Calculations on mobile holes (h⁺) in B6 F2 Li2 O9 (#9) with r2SCAN + spin-orbit coupling (remark: The holes are so heavy that they may hop rather than move in bands, which the calculation assumes) yield a Seebeck coefficient at 300 K (doping 1e+18 per cm³) of 728 μV/K, a Seebeck coefficient at 300 K (doping 1e+19 per cm³) of 530 μV/K, a Seebeck coefficient at 300 K (doping 1e+20 per cm³) of 331 μV/K and a Seebeck coefficient at 300 K (doping 1e+21 per cm³) of 130 μV/K.

Calculations on α-tin difluoride (#15) with r2SCAN yield a nearest neighbours (Sn–F) of 2.06 Å.